DFT results

| Compound | Space group | Method | Conduction-band effective mass [m_0] |
|---|---|---|---|
| LiTe<sub>2</sub>TlZn | C2/m | r²SCAN+rVV10 | 0.42 |